First-principles data

At the HSE06 hybrid DFT level, wurtzite AlP shows a computed direct band gap of 3.172 eV. As measured, AlP (F-43m) has a smallest direct gap of 3.55 eV (300 K).

At the r2SCAN meta-GGA level, GaVGe2 [P63mc] shows a density of states within about 0.2 eV of the Fermi energy of 0.540 states/eV per atom.

At the DFT (PBE) level, Sn3GeSi2N8 [Pm] (-1.5% biaxial strain in the (001) plane) shows a cell volume per atom of 14 Å³/atom.

According to DFT (PBE), ordered SnZn0.5Cd1.5S0.5Se2.5 [P3m1] has a calculated density of 4.879 g/cc, an average nearest-neighbor distance of 2.670 Å, a unit-cell parameter a of 4.264 Å, a length of lattice vector c of 23.06 Å and a ⟨d⟩ from the Sn site to its 4 NNs of 2.914 Å.

At the r2SCAN meta-GGA level, CoNiGeSi [P21/m] shows a density of states within about 0.2 eV of the Fermi energy of 0.334 states/eV per atom.

At the r2SCAN meta-GGA level, a two-dimensional (2D) nanosheet of ordered InSe0.5S0.5 (under an in-plane biaxial strain of +3%) (remark: doubtful) shows a conduction band minimum below the vacuum level of 4.6 eV.

At the revPBE level, ZrFePd [Imma] shows a density of states within about 0.2 eV of the Fermi energy of 1.081 states/eV per atom, a degree of spin polarisation around EF of -39.80 % and a maximum site-projected spin moment of 2.337 μ_B.

At the Stillinger-Weber (force field) level, Cd5S3Se2 [Cm] (-1.5% biaxial strain in the (001) plane) shows a cell volume per atom of 25 Å³/atom.

At the SevenNet-0 (machine-learned potential) level, Ru2NiAgAl4 [R-3m] shows a second-order elastic constant C44 of 38.90 GPa, an isotropic Poisson ratio (VRH) of 0.392, a polycrystalline P-wave velocity of 5.344 km s⁻¹, a transverse sound velocity vt of the polycrystalline aggregate of 2.256 km s⁻¹ and a Debye temperature (elastic) of 316.6 K.

According to DFT (PBE), PdCo2Si6 [P-3m1] (under biaxial strain of -4.5% in the (10-10) plane, other dimensions fixed) has a density of states within about 0.2 eV of the Fermi energy of 0.244 states/eV per atom.

At the SevenNet-l3i5 (machine-learned potential) level, W6FeNi [Pm-3] shows a cell volume per atom of 15 Å³/atom.

According to DFT (PBE), L12 Pt3Fe (remark: not the ground state) has a second-order elastic constant C44 of 98.59 GPa, a maximum site-projected spin moment of 3.246 μ_B, a transverse sound velocity vt of the polycrystalline aggregate of 2.124 km s⁻¹ and a Debye temperature (elastic) of 288.4 K. Experimentally, Pt3Fe (Pm-3m) has an ordered moment of 3.3 μB (Cu3Au type, for Fe, atomically ordered, neutron diffraction).

At the PBEsol+U level, MnGeO4 [Cmmm] (+1% biaxial strain in the (001) plane) shows a maximum site-projected spin moment of 2.928 μ_B.

At the PET-MAD-S 1.6 (machine-learned potential) level, Hf2Nb3N5 [R-3m] shows a lowest zone-center optical phonon frequency (negative if imaginary) of 78.35 cm^-1.

According to r2SCAN meta-GGA, Ga4Al3N4Sb3 [Cm] has a density of states within about 0.4 eV of the Fermi energy of 0.156 states/eV per atom.

According to DFT (PBEsol), alpha-WO3 [P4/nmm] (under biaxial strain of -3% in the (001) plane, other dimensions fixed) (remark: without LO-TO splitting) has a highest optical phonon frequency at Γ of 1153 cm^-1.